DFT results

Formula; System; Theory; Remark; Result
the gas-phase reaction SnEt4 + NH3 → SnEt3(NH2) + C2H6; -; ωB97M-V//PBE0-D3(BJ); not checked against measurements; "ΔH_rxn at 298 K -23.3 kJ mol⁻¹; Gibbs free energy change of the reaction at 298 K and 1 bar -30 kJ mol⁻¹; Gibbs free energy change of the reaction at 500 K and 1 bar -35 kJ mol⁻¹; Gibbs free energy change of the reaction at 700 K and 1 bar -40 kJ mol⁻¹"
gas-phase formation of RhH(PF3)2 and AlH2Cl from RhCl(PF3)2 and AlH3 via ligand exchange; -; r2SCAN-D4//ωB97X-D3(BJ); not checked against measurements; Δ_rH(298 K) -59.6 kJ mol⁻¹
gas-phase reaction GaF3 + H2O → GaF2(OH) + HF; -; r2SCAN-D4//PBE0-D3(BJ); not checked against measurements; ΔH_rxn at 298 K 15.5 kJ mol⁻¹
the gas-phase reaction InH2Et → InH3 + C2H4; -; PBE0-D3(BJ); not checked against measurements; "ΔH_rxn at 298 K 111.8 kJ mol⁻¹; entropy change of the reaction at 298 K and 1 bar 123 J/(mol K)"
gas-phase reaction In(acac)3 + NH3 → In(NH2)(acac)2 + Hacac; acac: acetylacetonato; ωB97M(2)//PBE0-D3(BJ); not checked against measurements; ΔH_rxn at 298 K 107.8 kJ mol⁻¹
the gas-phase reaction AlH2(OSiMe3) → AlH + SiMe3(OH); -; r2SCAN-D4//PBE0-D3(BJ); not checked against measurements; ΔH_rxn at 298 K 295.8 kJ mol⁻¹
the gas-phase reaction In(OEt)3 + NH3 → In(NH2)(OEt)2 + EtOH; -; CCSD(T)//PBE0-D3(BJ); not checked against measurements; ΔH_rxn at 298 K 17.0 kJ mol⁻¹
the gas-phase reaction Ga(NiPr2)3 → Ga(NHiPr)(NiPr2)2 + propene; -; ωB97M-V//PBE0-D3(BJ); not checked against measurements; "ΔH_rxn at 298 K 46.4 kJ mol⁻¹; Gibbs free energy change of the reaction at 298 K and 1 bar -17 kJ mol⁻¹; Gibbs free energy change of the reaction at 500 K and 1 bar -58 kJ mol⁻¹; Gibbs free energy change of the reaction at 700 K and 1 bar -99 kJ mol⁻¹"